DFT-HSE06 gives the lithium interstitial in stibnite antimony sulfide (Pnma) (remark: this charge state isn't settled) a shortest Li–S separation, defect charge -1 of 2.31 Å.

DD-RSH-CAM gives a lithium-for-germanium substitution in triclinic ordered GeSe0.75S0.25 (P-1) (ordered alloy, 2i site coordinated by 1 S and 2 Se, mean distance 2.53 Å) a shortest Li–S separation, defect charge -1 of 2.39 Å and a displacement of Li from the lattice site in charge state -1 of 0.26 Å.